With transition-state theory on optB88-vdW//r²SCAN+rVV10, we obtain for the reaction [C2H5S]* + Mo(CO)6 → [C2H5S]Mo(CO)5* + CO at a full inhibitor layer of ethanethiol (bound by EtSH → C2H5S* + ½ H2; 5.9 per nm²), less one molecule per cell, on bare Mo(110) (1.54 nm² cell, gas at 10 Pa) (remark: not checked against measurements; from a constrained structure, not a true saddle; with estimated vibrations) a Arrhenius activation energy of the reaction from the adsorbed state (250 °C) of 1.02 eV, a log10 of the rate constant of the reaction from the adsorbed state in s⁻¹ (250 °C) of 0.5 and a log10 of the reaction probability per collision (250 °C) of -14.4.
With r²SCAN, we obtain for S_C at the C core of the basal-plane 30° Shockley partial dislocation in hexagonal C1 Si1 (P6₃mc) (4H polytype, Burgers vector 1/3⟨1-100⟩, line along ⟨11-20⟩, glide plane (0001), core structure: glide set, with its core atoms paired along the line, one defect per 12.3 Å of line) (remark: this method missed its lab check in Si) a binding energy to the dislocation (positive if they attract, Fermi level at mid-gap, charge 0 at the core and +2 in the bulk) of 2.25 eV, a binding energy to the dislocation (positive if they attract, charge +2) of 0.69 eV, a binding energy to the dislocation (positive if they attract, charge +1) of 2.69 eV and a binding energy to the dislocation (positive if they attract, charge 0) of 4.14 eV.
Calculations on an Ga3≡N• dangling bond near the Si₃N₄/polar Al₀.₂₅Ga₀.₇₅N interfaces (0.9 Å into the Al0.25Ga0.75N from interface 2, the N face, (000-1), of Al0.25Ga0.75N against Si3N4, total charge 0, reaction: N• + H2 → N-H + H) with HSE06 + transition-state theory with a kT/h prefactor (remark: one path at one site in one model; the released atom ends up bonded, not free; not checked against measurements) yield a log10 of the zero-point-corrected reverse rate per second (at 125 °C) of -0.2 and a log10 of the zero-point-corrected reverse rate per second (at 400 °C) of 5.4.
With r²SCAN+rVV10, we obtain for the reaction [C2H3O2]* + Zr(NMe2)4 → NMe2* + [C2H3O2]Zr(NMe2)3 (Zr(NMe2)4 = tetrakis(dimethylamido)zirconium) at a full inhibitor layer of acetic acid (bound by AcOH + OH* → C2H3O2* + H2O; 3.4 per nm²) on amorphous SiO₂ surface with an OH density of 4.1 nm⁻² (in-plane cell area 1.45 nm²) (remark: not checked against measurements; one patch of a glass that a learned potential made; the slab has a lower form) a reaction energy (from the separated reactants to the adsorbed products) of -1.58 eV and a reaction energy (from the separated reactants to the separated products) of -0.60 eV.
With unimolecular rate theory on ωB97M-V//PBE0-D3(BJ), we obtain for gaseous Hf(N(CH3)2)3Cp (10 Pa in 100 Pa of N2) (remark: this method missed its lab check on main-group rates) a log10 of an upper bound on the total one-step unimolecular decomposition rate in s⁻¹ (100 °C) of -11.7, a log10 of an upper bound on the total one-step unimolecular decomposition rate in s⁻¹ (200 °C) of -5.3, a log10 of an upper bound on the total one-step unimolecular decomposition rate in s⁻¹ (300 °C) of -1.1, a log10 of an upper bound on the total one-step unimolecular decomposition rate in s⁻¹ (400 °C) of 1.3 and a temperature at which an upper bound on the total one-step unimolecular decomposition rate reaches 0.01 s⁻¹ of 275 °C.
Calculations on aqueous Si–C hydrolysis by H2O in SiC or SiCO modeled as a Si(CH₂SiH₃)₂(OH)-CH₂SiH₃ cluster (extra explicit H2O: 3, medium: pure water, mechanism: direct with no adduct) with r²SCAN-D4/SMD//B3LYP-D4 (remark: this method missed its lab check) yield a Gibbs energy barrier at 25 °C (largest rise from the reactants or any minimum reached first) of 170.9 kJ/mol and a log10 of the Eyring rate per bond in s⁻¹ (25 °C, in pure water) of -17.1.
Calculations on an atomic F adsorbate on the (0001)-oriented surface of hexagonal Ru (P6₃/mmc) (unreconstructed, with the A step (close-packed, with a square microfacet), on the vicinal (01-19) surface with terraces 10.5 Å wide on average, between A and B steps in turn, one F per 8.1 Å of step, with F in the terrace's middle, bonded to 1 Ru of the terrace) with GGA-PBEsol yield a height above the unrelaxed terrace of 1.89 Å and a shortest F-Ru distance of 1.93 Å.
Calculations on gaseous WMe (name: methyltungsten) with ωB97M-V//ωB97X-D3(BJ) (remark: not checked against measurements) yield a vertical ionization energy of 7.40 eV, an adiabatic ionization energy of 7.29 eV, a vertical electron affinity of 0.89 eV, an adiabatic electron affinity of 0.91 eV and an anion vertical detachment energy of 0.90 eV.
With ωB97M-V//ωB97X-D3(BJ), we obtain for the gas-phase dissociative electron attachment e⁻ + PdOBr → PdBr⁻ + O (remark: not checked against measurements) a thermochemical threshold energy at 0 K of 0.08 eV.
With rev-vdW-DF2//r²SCAN+rVV10, we obtain for the reaction SnH3* → SnH* + H2(g) (elimination from an adsorbed fragment; the group's H leaves with one of its own H atoms) at the two atoms of one dimer (Ge-SnH3 and Ge-H) on 2×1-reconstructed Ge(001), otherwise H-terminated (in-plane supercell area 2.56 nm²) (remark: not checked against measurements; the surface rearranged as it relaxed) a reaction energy (to the separated products) of 0.32 eV, a reaction energy (to the adsorbed products, before desorption) of 0.27 eV and a desorption energy of the gaseous product of 0.05 eV.
Calculations on polar orthorhombic HfO₂ (space group 29) with a cation-site Ti fraction of 12.5% (fully relaxed, one Hf₂₈Ti₄O₆₄ SQS, uniform shift-across (SA) switching path through Pbcm, O passing through the cation planes) with r²SCAN+rVV10 yield a volume per cation site (at the transition state) of 31.82 Å³ and a calculated band gap (at the transition state) of 3.45 eV.
With r²SCAN+rVV10, we obtain for an N atom (in C9H17HfN2; bonded to 2 C and Hf, and to Hf of the surface; one of 2 alike) of the adsorbed product of the step O-H* + HfCp(NMe2)3 → O-Hf(C5H5)(NMe2)2* + HNMe2 on hydroxylated m-HfO₂(1̄11) slab with 2.3 singly coordinated and 2.3 bridge-bonded OH groups per nm² of surface (coverage = 0.76/nm2) (remark: the product may have lower forms) a shortest bond length N-C of 1.47 Å, a longest bond length N-C of 1.48 Å, a bond length N-Hf of 2.21 Å, a bond length N-Hf (to the surface) of 2.36 Å and a height above the adsorbate-free surface's top heavy atom of 0.6 Å.
With DFT-LDA, we obtain for tetragonal (P42/nmc) ZrO₂ co-doped with 3.12 at.% Ca and 3.12 at.% Mo (cation basis) (relaxed lattice parameters and positions (zero stress), one Zr₃₀CaMoO₆₄ SQS, no configurational averaging) (remark: not checked against measurements) a calculated band gap (counting any defect levels) of 2.28 eV.
With GGA-PBEsol, we obtain for the Σ73 (11 -3 4)[11-2] symmetric tilt grain boundary in bcc W (remark: the same calculation in r2SCAN missed its lab check) a grain boundary energy of 2.638 J/m².
With ωB97M-V//PBE0-D3(BJ), we obtain for the gas-phase reaction Te(OiPr)2 → Te(OH)(OiPr) + propene (remark: not checked against measurements) a reaction enthalpy at 298 K of 69.5 kJ/mol, a Gibbs energy of reaction at 298 K and 1 bar of 12 kJ/mol, a Gibbs energy of reaction at 500 K and 1 bar of -28 kJ/mol and a Gibbs energy of reaction at 700 K and 1 bar of -69 kJ/mol.
With scalar-relativistic MP2, we obtain for an isolated K⁰–Rb⁰ atom pair (collision treated classically, repulsive wall only, lowest state found, as a function of relative translational energy) (remark: not checked against measurements) a momentum-transfer cross section (at 100 eV) of 4.62 Å², a momentum-transfer cross section (at 300 eV) of 2.59 Å² and a momentum-transfer cross section (at 1000 eV) of 1.22 Å².
With HSE, we obtain for N-doped amorphous Ga-Zn-O (one N_O, Ga:Zn = 1:2) (on a threefold-coordinated O site with Ga (1.83, 1.85 Å) and Zn (1.99 Å) neighbors in the pristine host) (remark: a learned potential made the glass; not checked against measurements, and a related check on crystals missed; a single hole may be bound too weakly; one site in one model) a transition level below conduction band (+1/0) of 1.55 eV, a transition level below conduction band (0/-1) of 1.52 eV, a transition level above valence band (+1/0) of 1.20 eV and a transition level above valence band (0/-1) of 1.24 eV.
Calculations on adsorbed N₂ on clean TiN(100) (molecularly adsorbed at 0.86 per nm²) with vdW-DF2 yield a shortest bond from adsorbate N to surface Ti of 2.23 Å.
Calculations on tetragonal Cd1 Pt1 (P4/mmm) with LAK (remark: not checked against measurements) yield a ballistic conductance per area (across the (001) plane) of 0.753 ×10¹⁵ S/m², a ballistic conductance per area (across the (100) plane) of 0.659 ×10¹⁵ S/m², a ballistic conductance per area (across the (110) plane) of 0.604 ×10¹⁵ S/m², a ballistic conductance per area (across the (101) plane) of 0.670 ×10¹⁵ S/m², a ballistic conductance per area (across the (111) plane) of 0.644 ×10¹⁵ S/m² and a ballistic conductance per area (mean over all planes) of 0.665 ×10¹⁵ S/m².
Calculations on the gas-phase reaction W(NtBu)2(OH)2 → W(NtBu)2(OH) + OH with PBE0-D3(BJ) yield a W-O distance to the leaving ligand in the reactant of 1.907 Å, a total Wiberg-Mayer bond order to the leaving ligand of 0.84, a relaxed force constant of the bond that breaks of 391 N/m, a Bader charge on the leaving ligand in the reactant of -0.59 e and an electronic dissociation energy to unrelaxed fragments of 494 kJ/mol.
Calculations on the As_Ge defect in alpha-GeTe (R3m) with r²SCAN+rVV10 with HSE06 band edges (remark: spin-orbit coupling matters here, and is left out; this method missed its lab check) yield a transition level above valence band (+1/0) of 0.61 eV and a transition level below conduction band (+1/0) of 0.11 eV.
Calculations on the reaction CHNH* → CH* + NH* on Co(0001) with r²SCAN+rVV10//rev-vdW-DF2 (remark: not checked against measurements) yield a reaction energy (each species adsorbed separately) of 0.02 eV.
Calculations on the reaction Sc-O + H2O → Sc-OH + H-O of one molecule with one Sc-O bond in Sc₂O₃ glass (single 2.02 Å bond picked for low TS energy, attacked Sc 6-fold coordinated by O, leaving O 3-fold coordinated by Sc with its other bonds at 98° and 123° to this one) with PBE0-D3(BJ) on r²SCAN+rVV10 geometries (remark: barely checked against measurements; a learned potential made the glass; other bonds change too; probably about 0.2 eV too low, to judge by coupled cluster on molecules; the search is unsure in glasses with a metal; the attacked bond doesn't fully break) yield a transition-state energy (relative to the free gas and the empty glass) of -0.10 eV and an activation barrier (from the molecule's lowest state beside the bond) of 0.01 eV.
Calculations on the gas-phase reaction WBr5 + H2 → WHBr4 + HBr with r²SCAN-D4//PBE0-D3(BJ) (remark: not checked against measurements; spin-orbit coupling is treated only roughly) yield a reaction enthalpy at 298 K of 82.1 kJ/mol.
Calculations on Ta(NH)F₃/ε-TaN(101̄1) (N-terminated surface) with optB88-vdW//rev-vdW-DF2 (remark: the same calculation in rev-vdW-DF2 missed its lab check) yield a formation energy (against Ta(s), HF(g), NH3(g) and H2(g)) of -7.76 eV.
Calculations on Co-substituted Pbca Hf₀.₅Zr₀.₅O₂ (antipolar orthorhombic), Co/(all cations) = 9.38%, compensating O vacancy site fraction = 4.69% (relaxed lattice parameters and positions (zero stress), one Zr₁₅Hf₁₄Co₃O₆₁ SQS, no configurational averaging) with r²SCAN+rVV10 (remark: not checked against measurements) yield a calculated band gap (counting any defect levels) of 1.70 eV.
With rev-vdW-DF2, we obtain for the band of the symmetric P-H stretch of PH2 bonded to Si (one mode per cell) at the reacting site after the step PH3(g) → PH2* + H* (at an adatom and the nearest rest atom (bare Si and bare Si)) on clean Si(111)-2×2 with adatoms (1.5 nm² per periodic cell) (remark: the product may have lower forms) a mean length of the stretching bonds of 1.437 Å.
With r²SCAN, we obtain for a Zn atom (bonded to 4 O; 3.64 Å from the defect) at an O vacancy (charge +2; the missing O was bonded to 2 In and 2 Zn; nearest metals In at 2.2 Å, Zn at 2.2 Å, Zn at 2.2 Å, In at 2.3 Å and Zn at 3.6 Å) in amorphous mixed oxide of indium, gallium and zinc in the atomic proportions 5:1:6 (remark: not checked against measurements; a learned potential made the glass; includes a lasting rearrangement of the glass; without the cell's charged background, about 0.2 eV higher per unit of positive charge; with the core hole its sign may differ) an initial-state Zn 1s binding-energy shift (relative to its element's mean in the defect-free film) of 0.59 eV and an initial-state Zn 1s binding-energy shift (relative to the same atom without the defect) of 0.41 eV.
Calculations on an isolated pair of neutral P and Rb atoms (lowest electronic state found) with scalar-relativistic r²SCAN yield an energy of the next electron configuration found above the lowest (2 Å apart) of 0.82 eV, an energy of the next electron configuration found above the lowest (2.2 Å apart) of 0.17 eV, an energy of the next electron configuration found above the lowest (2.4 Å apart) of 0.63 eV and an energy of the next electron configuration found above the lowest (2.6 Å apart) of 0.24 eV.
Calculations on orthorhombic Nb1 P1 S1 (Immm) (relaxed using the r2SCAN functional, a the shortest axis and c the longest) with r²SCAN with spin–orbit coupling yield a ballistic conductance per area (across the (001) plane) of 0.188 ×10¹⁵ S/m², a ballistic conductance per area (across the (100) plane) of 0.358 ×10¹⁵ S/m², a ballistic conductance per area (across the (010) plane) of 0.347 ×10¹⁵ S/m², a ballistic conductance per area (across the (110) plane) of 0.377 ×10¹⁵ S/m², a ballistic conductance per area (across the (101) plane) of 0.352 ×10¹⁵ S/m² and a ballistic conductance per area (across the (011) plane) of 0.344 ×10¹⁵ S/m².
Calculations on a Si dangling bond (backed by two O and one Si) near the interface of SiO2 on Si0.75Ge0.25(110) strained to Si (1.4 Å into the amorphous SiO2 from interface 1, total charge 0, reaction: Si• + NH3 → Si-NH2 + H) with HSE (remark: one path at one site in one model; the released atom ends up bonded, not free; an end point may not be fully relaxed; more than one step, with one saddle converged; not checked against measurements) yield an energy of the transition state relative to the neutral dangling bond alone and NH3 in the gas of 0.68 eV.
With optB88-vdW on rev-vdW-DF2 geometries, we obtain for an ordered monolayer of the carboxylic acid C13H26O2 (R-COOH → RCOO* + ½ H2, R = dodecyl) on clean Cu(100) (remark: not checked against measurements; a small difference, which magnifies errors) a reaction energy per added molecule (on going from 3.94 to 4.51 per nm², negative if favourable) of -2.4 eV and a reaction energy per added molecule (on going from 4.51 to 5.26 per nm², negative if favourable) of -2.6 eV.